Relaxed structures from a DFT study of interstitial N near the interface of SiO2 on Si(001) (model 2)

They can include metastable forms and reference structures, such as a clean host or a free molecule. Learned potentials proposed many of the starting structures, and made any amorphous part.

A periodic cell (H6NO84Si167, charge -1), relaxed in r2SCAN:
258
Lattice="12.1738 0 0 0 12.1738 0 0.0833 -0.0539 29.9199" pbc="T T T"
H 12.127 8.19 0.055
Si 9.065 6.958 0.205
Si 7.014 10.75 0.547
Si 4.109 5.254 0.689
O 7.85 7.939 0.666
Si 0.936 0.41 0.819
O 8.609 5.58 0.921
H 3.521 1.236 1.141
Si 10.05 3.008 1.073
O 3.878 6.811 1.06
Si 11.166 7.76 1.087
O 2.048 11.426 1.143
Si 4.907 1.764 1.233
Si 0.015 4.092 1.221
Si 10.907 11.645 1.253
Si 7.317 8.849 1.946
O 2.994 9.11 1.882
Si 6.147 0.06 2.219
Si 8.737 4.596 2.226
Si 1.135 2.337 2.297
Si 4.738 3.764 2.383
Si 3.547 7.661 2.417
Si 9.922 1.155 2.472
Si 12.057 6.072 2.456
Si 10.998 9.66 2.462
Si 2.518 10.571 2.457
Si 6.746 4.284 3.533
Si 5.593 8.011 3.509
Si 7.936 0.671 3.632
Si 9.037 9.198 3.619
Si 4.356 11.505 3.618
Si 2.956 3.012 3.683
Si 1.8 6.685 3.698
Si 10.277 5.467 3.816
Si 0.64 10.231 3.825
Si 11.646 1.82 3.87
Si 6.142 6.139 4.894
Si 3.686 1.176 4.974
Si 7.322 2.491 4.985
Si 2.399 4.851 5.048
Si 9.649 7.361 5.041
Si 4.949 9.727 5.018
Si 8.502 11.006 5.015
Si 0.056 12.117 5.125
Si 10.982 3.667 5.153
Si 1.23 8.441 5.164
Si 5.501 1.845 6.341
Si 4.303 5.493 6.301
Si 1.903 0.581 6.412
Si 9.124 3.049 6.423
Si 7.868 6.718 6.402
Si 11.512 7.902 6.431
Si 3.112 9.11 6.399
Si 6.717 10.375 6.403
Si 10.346 11.553 6.401
Si 0.626 4.285 6.482
Si 6.114 0.033 7.732
Si 4.901 3.675 7.706
Si 3.695 7.287 7.735
Si 9.757 1.21 7.758
Si 1.266 2.417 7.768
Si 8.517 4.89 7.761
Si 12.157 6.105 7.815
Si 7.298 8.548 7.766
Si 10.952 9.745 7.78
Si 2.5 10.943 7.766
Si 7.94 0.602 9.106
Si 11.6 1.801 9.116
Si 3.09 3.058 9.105
Si 6.705 4.265 9.117
Si 1.853 6.733 9.112
Si 5.478 7.935 9.121
Si 9.125 9.137 9.129
Si 0.64 10.365 9.104
Si 4.311 11.598 9.113
Si 10.335 5.481 9.152
Si 2.472 4.894 10.446
Si 0.042 -0.011 10.511
Si 3.691 1.231 10.488
Si 7.316 2.408 10.458
Si 10.961 3.623 10.463
Si 6.118 6.118 10.461
Si 9.748 7.334 10.493
Si 1.254 8.569 10.481
Si 4.895 9.781 10.473
Si 8.55 10.969 10.492
Si 9.137 2.979 11.816
Si 0.63 4.278 11.771
Si 4.302 5.503 11.81
Si 7.925 6.734 11.845
Si 11.583 7.981 11.828
Si 3.068 9.223 11.843
Si 6.716 10.382 11.835
Si 1.878 0.613 11.873
Si 5.516 1.812 11.858
Si 10.384 11.54 11.875
Si 1.256 2.485 13.146
Si 8.528 4.841 13.098
Si 12.18 6.121 13.088
Si 3.726 7.378 13.114
Si 9.738 1.167 13.226
Si 4.954 3.68 13.17
Si 7.383 8.61 13.204
Si 11.011 9.751 13.311
Si 2.449 10.98 13.329
Si 6.059 12.142 13.253
Si 10.344 5.459 14.398
Si 1.851 6.785 14.357
Si 11.606 1.867 14.477
Si 3.113 3.084 14.474
Si 5.551 7.977 14.499
Si 7.89 0.511 14.592
Si 6.783 4.261 14.554
Si 9.175 9.152 14.684
Si 4.278 11.535 14.734
Si 0.622 10.4 14.755
Si 2.691 5.062 15.657
Si 11.111 3.743 15.794
Si 6.416 6.227 15.814
Si 9.477 7.103 15.842
Si 3.619 1.31 15.934
Si 7.369 2.394 15.864
Si 1.196 8.401 15.945
Si 12.128 0.186 16.008
Si 4.88 9.6 16.097
Si 8.517 10.951 16.128
O 7.933 6.684 16.406
Si 0.781 4.586 16.884
Si 4.315 6.098 17.033
Si 5.507 1.987 17.148
Si 11.554 7.313 17.105
Si 10.078 0.224 17.237
N 10.222 3.628 17.199
Si 1.765 0.951 17.334
Si 3.239 8.26 17.273
Si 9.103 2.467 17.494
Si 6.768 9.984 17.52
O 0.141 5.95 17.581
O 5.331 3.371 17.991
H 2.17 11.998 18.216
O 5.878 0.865 18.258
Si 1.491 3.067 18.476
O 11.341 8.11 18.503
Si 4.311 4.426 18.666
O 3.006 8.565 18.882
O 8.449 2.632 19.01
O 2.943 3.624 19.017
Si 6.036 11.631 19.006
O 9.829 10.116 19.233
Si 7.298 8.409 19.314
O 8.823 7.781 19.373
Si 10.507 11.585 19.363
O 6.226 7.182 19.488
Si 10.22 8.594 19.533
O 4.584 11.286 19.66
O 0.54 3.031 19.79
O 12.083 11.556 19.828
O 4.949 4.929 20.072
O 7.117 11.806 20.198
Si 2.926 8.32 20.481
H 7.141 9.238 20.535
O 9.713 0.074 20.616
Si 8.744 2.943 20.562
Si 5.381 6.38 20.63
O 2.34 -0.027 20.791
O 10.328 2.927 20.852
O 1.421 7.907 20.905
O 4.032 7.226 20.963
O 10.932 8.583 20.976
Si 3.671 11.228 20.982
Si 11.894 2.756 21.137
O 8.129 4.349 21.101
Si 0.752 12.056 21.13
Si 8.214 0.204 21.226
O 3.244 9.699 21.251
O 8.023 1.794 21.466
O 0.156 1.286 21.653
Si 12.186 7.865 21.697
O 11.744 6.317 21.782
O 6.311 6.072 21.932
O 4.558 11.707 22.243
O 0.086 3.783 22.326
O 0.634 10.984 22.316
Si 7.229 4.801 22.373
H 8.09 11.667 22.496
O 6.321 3.545 22.848
Si 11.984 5.236 22.941
O 0.107 8.598 23.154
Si 12.2 10.17 23.549
O 8.161 5.2 23.65
O 1.114 5.737 23.737
Si 4.57 -0.018 23.786
O 4.891 1.555 23.816
O 10.681 10.697 23.791
O 10.757 5.297 23.979
Si 6.014 2.649 24.152
O 3.111 11.854 24.418
Si 9.391 4.772 24.618
O 5.695 11.383 24.642
O 9.538 3.159 24.731
O 7.295 1.869 24.788
O 8.185 10.569 24.811
O 0.93 10.436 24.879
O 5.563 6.304 24.997
O 6.263 8.85 24.96
Si 9.699 11.065 25.023
O 3.189 5.185 25.075
O 9.608 0.511 25.193
O 5.414 3.674 25.245
Si 1.602 5.376 25.214
Si 8.794 1.9 25.413
Si 6.692 10.355 25.364
Si 2.35 10.929 25.491
O 0.917 3.957 25.644
Si 4.692 5.066 25.574
Si 6.014 7.571 25.896
O 3.284 9.669 25.897
O 9.203 5.436 26.091
O 1.233 6.609 26.204
O 10.304 10.189 26.238
O 2.876 2.405 26.545
O 7.366 7.231 26.713
O 0.417 1.533 26.839
Si 1.351 2.882 26.783
O 2.116 11.723 26.878
O 8.724 2.198 27.001
O 4.841 7.891 26.964
O 6.633 10.508 26.995
H 3.603 2.629 27.136
O 4.684 5.175 27.189
Si 8.266 6.013 27.276
Si 3.707 8.976 27.307
O 11.992 8.488 27.51
Si 1.063 7.414 27.6
Si 11.108 9.863 27.586
Si 0.886 0.209 27.683
O 7.285 4.809 27.766
O 2.401 8.272 27.948
O 11.992 11.189 27.892
O 5.413 2.913 28.101
O 1.169 3.664 28.169
Si 5.756 4.504 28.183
O 5.478 0.284 28.273
O 4.383 10.045 28.335
Si 5.802 10.855 28.371
O 9.276 0.144 28.49
Si 8.855 1.709 28.521
O 9.137 6.595 28.517
O 0.896 6.255 28.738
O 9.976 9.774 28.769
Si 5.845 1.663 29.052
O 1.281 0.733 29.167
O 7.442 1.8 29.295
Si 1.312 4.774 29.313
O 9.855 2.649 29.379
O 5.506 5.113 29.65
Si 9.377 11.091 29.587
O 2.882 4.734 29.771

A periodic cell (H6NO84Si167, net moment 1 μB), relaxed in r2SCAN:
258
Lattice="12.1738 0 0 0 12.1738 0 0.0833 -0.0539 29.9199" pbc="T T T"
H 12.134 8.19 0.055
Si 9.07 6.958 0.202
Si 7.019 10.751 0.543
Si 4.115 5.253 0.686
O 7.856 7.941 0.663
Si 0.941 0.409 0.817
O 8.612 5.583 0.924
H 3.525 1.234 1.145
Si 10.056 3.008 1.071
O 3.884 6.81 1.058
Si 11.17 7.759 1.083
O 2.053 11.426 1.142
Si 4.911 1.763 1.23
Si 0.021 4.09 1.217
Si 10.913 11.645 1.25
Si 7.322 8.849 1.941
O 2.999 9.108 1.883
Si 6.153 0.059 2.215
Si 8.741 4.594 2.223
Si 1.139 2.336 2.295
Si 4.743 3.762 2.38
Si 3.552 7.659 2.413
Si 9.927 1.155 2.47
Si 12.061 6.07 2.452
Si 11.003 9.658 2.458
Si 2.523 10.57 2.453
Si 6.75 4.28 3.53
Si 5.599 8.009 3.505
Si 7.94 0.669 3.629
Si 9.042 9.195 3.615
Si 4.362 11.504 3.614
Si 2.961 3.01 3.68
Si 1.804 6.681 3.694
Si 10.282 5.464 3.812
Si 0.645 10.228 3.822
Si 11.651 1.818 3.867
Si 6.145 6.135 4.889
Si 3.691 1.173 4.97
Si 7.326 2.488 4.982
Si 2.404 4.848 5.044
Si 9.653 7.358 5.036
Si 4.954 9.723 5.012
Si 8.507 11.003 5.01
Si 10.986 3.664 5.149
Si 0.061 12.114 5.121
Si 1.236 8.437 5.16
Si 5.505 1.841 6.337
Si 4.307 5.49 6.296
Si 1.908 0.577 6.406
Si 9.128 3.045 6.418
Si 7.872 6.714 6.396
Si 11.516 7.897 6.425
Si 3.118 9.104 6.394
Si 6.721 10.371 6.397
Si 10.349 11.549 6.395
Si 0.631 4.282 6.478
Si 6.118 0.027 7.726
Si 4.905 3.672 7.701
Si 3.701 7.283 7.733
Si 9.759 1.206 7.752
Si 1.27 2.413 7.761
Si 8.52 4.886 7.755
Si 12.162 6.102 7.809
Si 7.299 8.543 7.759
Si 10.955 9.74 7.772
Si 2.505 10.938 7.758
Si 7.943 0.597 9.099
Si 11.604 1.796 9.107
Si 3.094 3.052 9.098
Si 6.708 4.262 9.112
Si 10.338 5.477 9.145
Si 1.856 6.729 9.107
Si 5.485 7.929 9.121
Si 9.127 9.132 9.118
Si 0.643 10.359 9.094
Si 4.315 11.59 9.105
Si 2.478 4.889 10.439
Si 0.045 -0.018 10.499
Si 3.695 1.223 10.477
Si 7.315 2.404 10.451
Si 10.967 3.617 10.452
Si 6.125 6.111 10.464
Si 9.75 7.331 10.484
Si 1.259 8.566 10.474
Si 4.895 9.775 10.472
Si 8.549 10.961 10.481
Si 9.141 2.976 11.802
Si 0.634 4.27 11.76
Si 4.304 5.499 11.808
Si 7.934 6.737 11.846
Si 11.582 7.985 11.815
Si 3.07 9.215 11.844
Si 6.719 10.376 11.828
Si 1.886 0.596 11.859
Si 5.515 1.806 11.852
Si 10.386 11.527 11.859
Si 1.27 2.47 13.124
Si 8.538 4.832 13.093
Si 12.195 6.124 13.066
Si 3.727 7.37 13.116
Si 9.732 1.155 13.201
Si 4.948 3.672 13.164
Si 7.38 8.609 13.207
Si 6.053 12.135 13.246
Si 11.009 9.747 13.306
Si 2.45 10.972 13.328
Si 11.613 1.835 14.435
Si 10.345 5.515 14.377
Si 1.848 6.784 14.357
Si 3.111 3.071 14.474
Si 6.779 4.271 14.544
Si 5.548 7.976 14.501
Si 7.893 0.501 14.579
Si 9.171 9.162 14.682
Si 4.282 11.52 14.733
Si 0.619 10.39 14.751
Si 11.104 3.728 15.697
Si 2.651 5.042 15.655
Si 7.349 2.388 15.836
Si 6.399 6.224 15.815
Si 3.633 1.297 15.929
Si 9.457 7.119 15.854
Si 12.142 0.186 16.007
Si 1.188 8.394 15.951
Si 4.878 9.591 16.102
Si 8.501 10.956 16.133
O 7.919 6.678 16.408
Si 0.74 4.568 16.906
N 10.077 3.633 17.023
Si 4.283 6.083 17.037
Si 11.537 7.314 17.11
Si 10.097 0.201 17.247
Si 5.508 1.987 17.176
Si 1.783 0.942 17.339
Si 3.231 8.257 17.281
Si 9.064 2.409 17.499
Si 6.761 9.974 17.532
O 0.079 5.921 17.581
O 5.307 3.359 18.024
H 2.171 11.985 18.222
O 5.932 0.861 18.255
Si 1.477 3.044 18.49
O 11.342 8.106 18.509
Si 4.289 4.428 18.686
O 3.004 8.568 18.885
O 8.48 2.654 19.014
O 2.911 3.636 19.03
Si 6.038 11.624 19.017
O 9.846 10.123 19.22
Si 7.296 8.398 19.326
O 8.828 7.789 19.379
Si 10.511 11.591 19.393
O 6.228 7.168 19.486
Si 10.226 8.599 19.543
O 4.573 11.322 19.653
O 0.488 2.985 19.769
O 12.086 11.58 19.84
O 4.926 4.936 20.085
O 7.121 11.781 20.207
Si 2.926 8.334 20.489
H 7.13 9.227 20.545
O 9.704 0.073 20.634
Si 8.735 2.946 20.585
Si 5.376 6.385 20.642
O 2.339 -0.006 20.797
O 10.315 2.919 20.885
O 1.421 7.924 20.909
O 4.035 7.243 20.967
O 10.938 8.6 20.982
Si 3.672 11.25 20.988
O 8.116 4.351 21.102
Si 8.201 0.196 21.244
Si 11.886 2.75 21.157
O 3.25 9.718 21.243
Si 0.757 12.064 21.153
O 7.994 1.788 21.452
O 0.154 1.287 21.684
Si 12.188 7.876 21.709
O 11.746 6.328 21.78
O 6.308 6.075 21.936
O 4.568 11.723 22.24
O 0.108 3.802 22.305
O 0.642 10.975 22.318
Si 7.226 4.806 22.387
H 8.08 11.671 22.519
O 6.323 3.547 22.855
Si 11.992 5.247 22.941
O 0.107 8.601 23.166
O 8.168 5.208 23.649
Si 12.203 10.175 23.562
O 1.12 5.748 23.736
Si 4.575 -0.014 23.792
O 4.891 1.56 23.822
O 10.686 10.707 23.79
O 10.76 5.29 23.97
Si 6.015 2.651 24.163
O 3.115 11.849 24.412
Si 9.396 4.773 24.62
O 5.704 11.384 24.637
O 9.537 3.159 24.724
O 7.298 1.868 24.789
O 8.191 10.572 24.809
O 0.935 10.442 24.887
O 5.569 6.306 24.996
O 6.27 8.851 24.956
Si 9.704 11.069 25.027
O 3.194 5.186 25.07
O 9.612 0.515 25.195
Si 1.608 5.379 25.214
O 5.421 3.679 25.254
Si 8.796 1.902 25.416
Si 6.699 10.356 25.363
Si 2.359 10.932 25.497
O 0.921 3.959 25.635
Si 4.694 5.071 25.578
Si 6.022 7.573 25.895
O 3.291 9.671 25.899
O 9.212 5.436 26.09
O 1.239 6.61 26.205
O 10.312 10.189 26.236
O 2.882 2.411 26.531
O 7.377 7.233 26.708
O 0.422 1.536 26.836
Si 1.356 2.884 26.775
O 2.126 11.731 26.88
O 8.729 2.204 27.002
O 4.851 7.894 26.964
O 6.638 10.51 26.993
H 3.608 2.621 27.128
O 4.685 5.18 27.193
Si 8.272 6.014 27.274
Si 3.714 8.976 27.309
O 12 8.49 27.51
Si 1.07 7.415 27.601
Si 11.117 9.865 27.586
Si 0.892 0.213 27.682
O 7.287 4.811 27.761
O 2.409 8.271 27.949
O 12.001 11.192 27.89
O 5.417 2.915 28.098
O 1.177 3.667 28.162
Si 5.76 4.506 28.181
O 5.483 0.285 28.271
O 4.389 10.045 28.338
Si 5.806 10.856 28.369
O 9.28 0.145 28.488
Si 8.859 1.711 28.52
O 9.143 6.593 28.517
O 0.903 6.256 28.739
O 9.984 9.775 28.768
Si 5.849 1.665 29.048
O 1.285 0.738 29.167
O 7.446 1.801 29.295
Si 1.319 4.774 29.308
O 9.86 2.648 29.38
Si 9.383 11.092 29.584
O 5.514 5.111 29.651
O 2.887 4.731 29.772

A periodic cell (H6NO84Si167, net moment 1 μB), relaxed in r2SCAN:
258
Lattice="12.1738 0 0 0 12.1738 0 0.0833 -0.0539 29.9199" pbc="T T T"
H 12.128 8.192 0.061
Si 9.071 6.959 0.206
Si 7.024 10.752 0.54
Si 4.112 5.244 0.681
O 7.853 7.943 0.656
Si 0.94 0.408 0.811
O 8.605 5.586 0.926
H 3.527 1.229 1.121
Si 10.057 3.008 1.067
O 3.86 6.798 1.054
Si 11.167 7.759 1.09
O 2.048 11.421 1.138
Si 4.911 1.76 1.221
Si 0.021 4.093 1.224
Si 10.911 11.645 1.246
Si 7.316 8.846 1.935
O 2.987 9.101 1.88
Si 6.148 0.056 2.211
Si 8.735 4.59 2.22
Si 1.135 2.332 2.295
Si 4.737 3.755 2.377
Si 3.54 7.651 2.409
Si 2.515 10.565 2.45
Si 9.921 1.153 2.466
Si 12.053 6.069 2.46
Si 10.994 9.66 2.458
Si 6.743 4.272 3.527
Si 5.589 8.001 3.496
Si 7.934 0.664 3.626
Si 9.033 9.191 3.612
Si 4.354 11.498 3.608
Si 2.955 3.005 3.678
Si 1.796 6.677 3.697
Si 10.272 5.458 3.813
Si 0.636 10.227 3.82
Si 11.644 1.814 3.865
Si 6.133 6.127 4.884
Si 3.681 1.166 4.966
Si 7.314 2.479 4.982
Si 2.394 4.842 5.044
Si 9.639 7.352 5.035
Si 4.941 9.715 5.005
Si 8.495 10.997 5.006
Si 10.975 3.658 5.15
Si 0.05 12.111 5.12
Si 1.222 8.434 5.156
Si 5.492 1.83 6.338
Si 4.296 5.484 6.296
Si 1.899 0.572 6.404
Si 9.115 3.038 6.417
Si 7.856 6.705 6.393
Si 11.503 7.891 6.421
Si 3.103 9.101 6.387
Si 6.708 10.362 6.39
Si 10.337 11.544 6.391
Si 0.621 4.275 6.477
Si 6.102 0.011 7.725
Si 4.889 3.662 7.699
Si 3.681 7.281 7.727
Si 9.742 1.198 7.75
Si 1.259 2.405 7.76
Si 8.504 4.878 7.755
Si 12.149 6.095 7.807
Si 7.278 8.533 7.752
Si 10.942 9.734 7.765
Si 2.493 10.931 7.755
Si 7.923 0.59 9.098
Si 11.591 1.784 9.1
Si 3.082 3.041 9.101
Si 6.689 4.256 9.112
Si 10.324 5.47 9.14
Si 1.843 6.721 9.107
Si 5.459 7.931 9.116
Si 9.108 9.124 9.101
Si 0.632 10.349 9.087
Si 4.303 11.57 9.11
Si 10.952 3.605 10.443
Si 2.462 4.879 10.441
Si 6.086 6.111 10.45
Si 3.692 1.206 10.473
Si 7.289 2.397 10.453
Si 9.731 7.33 10.469
Si 1.245 8.559 10.473
Si 4.874 9.761 10.497
Si 8.526 10.945 10.467
Si 0.03 12.142 10.491
Si 1.885 0.562 11.84
Si 9.123 2.969 11.789
Si 0.618 4.251 11.757
Si 4.283 5.485 11.819
Si 7.894 6.754 11.807
Si 11.564 7.981 11.803
Si 6.703 10.391 11.839
Si 10.362 11.503 11.838
Si 5.493 1.803 11.87
Si 3.045 9.179 11.873
Si 8.47 4.847 13.029
Si 12.151 6.111 13.046
Si 1.288 2.437 13.097
Si 9.702 1.128 13.173
Si 4.914 3.669 13.193
Si 3.682 7.318 13.162
Si 7.351 8.611 13.198
Si 6.057 -0.023 13.275
Si 10.99 9.739 13.303
Si 2.441 10.952 13.337
Si 10.259 5.535 14.312
Si 11.63 1.736 14.356
Si 1.779 6.702 14.399
Si 3.079 3.045 14.513
Si 6.771 4.28 14.531
Si 5.524 7.972 14.5
Si 7.891 0.557 14.622
Si 9.139 9.177 14.675
Si 4.276 11.513 14.739
Si 0.609 10.359 14.757
Si 11.126 3.708 15.41
Si 2.542 4.969 15.731
Si 6.379 6.222 15.8
Si 9.42 7.129 15.834
Si 7.502 2.502 15.897
Si 12.171 0.168 16.009
Si 3.705 1.294 15.96
Si 1.162 8.344 15.954
Si 4.865 9.587 16.102
Si 8.498 10.981 16.146
O 7.899 6.668 16.41
Si 4.24 6.059 16.987
N 10.633 3.57 17.111
Si 11.47 7.336 17.109
Si 5.612 2.026 17.185
Si 10.136 0.21 17.253
Si 1.811 0.972 17.331
Si 0.049 4.357 17.27
Si 3.217 8.234 17.262
Si 9.332 2.519 17.483
Si 6.744 9.988 17.541
O 12.025 5.917 17.728
O 5.265 3.34 18.078
O 6.088 0.899 18.251
H 2.136 12.035 18.262
O 11.294 8.296 18.404
Si 1.419 3.014 18.57
Si 4.253 4.455 18.668
O 3.001 8.549 18.865
O 8.737 2.875 18.971
O 2.823 3.738 18.969
Si 6.057 11.662 19.026
O 8.83 7.804 19.331
Si 7.288 8.393 19.313
O 9.793 10.175 19.384
Si 10.512 11.626 19.414
O 6.239 7.144 19.467
Si 10.21 8.636 19.536
O 4.56 11.463 19.635
O 12.081 11.619 19.879
O 0.596 2.799 19.951
O 4.866 4.961 20.081
O 7.121 11.754 20.245
Si 2.943 8.357 20.474
H 7.123 9.197 20.547
O 9.702 0.21 20.594
Si 8.821 3.039 20.578
Si 5.373 6.392 20.634
O 2.324 0.041 20.847
O 1.449 7.935 20.92
O 10.952 8.496 20.947
O 10.368 2.958 21.027
O 4.064 7.291 20.975
Si 3.674 11.308 20.976
O 8.18 4.427 21.114
Si 8.2 0.286 21.209
O 3.272 9.764 21.177
Si 0.749 12.044 21.213
O 7.944 1.881 21.298
Si 11.924 2.68 21.316
Si 12.21 7.821 21.701
O 11.826 6.254 21.759
O 0.1 1.2 21.867
O 6.304 6.071 21.928
O 4.577 11.738 22.238
O 0.673 10.869 22.294
O 0.191 3.75 22.428
Si 7.25 4.829 22.39
H 8.124 11.846 22.532
O 6.367 3.549 22.847
Si 12.036 5.226 22.975
O 0.075 8.539 23.166
Si 12.213 10.116 23.558
O 8.174 5.233 23.667
Si 4.586 -0.005 23.791
O 4.909 1.57 23.823
O 1.139 5.779 23.774
O 10.709 10.692 23.782
O 10.771 5.302 23.963
Si 6.043 2.656 24.155
O 3.125 11.85 24.41
Si 9.41 4.784 24.622
O 5.715 11.389 24.633
O 9.55 3.168 24.715
O 7.323 1.862 24.775
O 8.207 10.586 24.796
O 0.958 10.397 24.87
O 5.585 6.318 24.992
O 6.293 8.858 24.957
Si 9.725 11.069 25.016
O 3.221 5.176 25.075
O 9.643 0.517 25.181
O 5.457 3.689 25.246
Si 1.639 5.384 25.239
Si 8.821 1.902 25.406
Si 6.717 10.365 25.357
Si 2.369 10.919 25.487
O 0.945 3.963 25.643
Si 4.724 5.076 25.575
Si 6.041 7.58 25.896
O 3.312 9.67 25.897
O 9.234 5.436 26.098
O 1.279 6.608 26.237
O 10.327 10.185 26.228
O 2.886 2.408 26.588
O 7.395 7.232 26.707
O 0.428 1.537 26.832
Si 1.357 2.888 26.792
O 2.119 11.72 26.865
O 8.748 2.201 26.993
O 4.872 7.901 26.968
O 6.659 10.52 26.988
H 3.613 2.662 27.166
O 4.713 5.189 27.189
Si 8.29 6.016 27.278
Si 3.733 8.983 27.31
O 12.018 8.494 27.517
Si 1.092 7.425 27.623
Si 11.125 9.864 27.584
Si 0.896 0.212 27.676
O 7.308 4.814 27.772
O 11.999 11.196 27.89
O 2.429 8.288 27.963
O 5.429 2.925 28.1
O 1.138 3.679 28.169
Si 5.778 4.513 28.187
O 5.502 0.294 28.261
O 4.407 10.058 28.332
Si 5.825 10.866 28.362
O 9.28 0.143 28.482
Si 8.87 1.711 28.513
O 9.159 6.596 28.521
O 0.922 6.272 28.766
O 9.986 9.774 28.76
Si 5.862 1.671 29.044
O 1.292 0.734 29.161
O 7.458 1.813 29.289
Si 1.32 4.777 29.318
O 9.875 2.645 29.373
Si 9.385 11.09 29.578
O 5.519 5.118 29.654
O 2.896 4.708 29.756
